Computed values

RPBE on r²SCAN+rVV10 geometries predicts that a shorted capacitor of polar (Pca21) Hf0.5Zr0.5O2 (001) between Rh(110) electrodes (8 cation planes thick, ordered alloy, fcc Rh strained to fit the film, abrupt single-domain model, polarization counted from cubic fluorite, polarized from bottom to top, with one O moved from the film's outermost layer into the electrode at the bottom interface, one per 79 Å², neutral cell) (remark: not checked against measurements; the moved atom left the layer that it was put in; an unfinished lab check has two electrodes in the wrong order) has an energy to move that O into the electrode of 2.22 eV.
LDA on r²SCAN+rVV10 geometries predicts that (001)-oriented polar orthorhombic Hf0.5Zr0.5O2 (space group Pca2_1) between short-circuited (110)-oriented iridium electrodes (8 cation planes thick, ordered alloy, fcc Ir strained to fit the film, abrupt single-domain model, polarization counted from cubic fluorite, polarized from bottom to top, with one O moved from the film's outermost layer into the electrode at the top interface, one per 79 Å², neutral cell) (remark: not checked against measurements; an electrode reconstructed; the defect is spread over several sites; an unfinished lab check has two electrodes in the wrong order) has an energy to move that O into the electrode of 5.13 eV.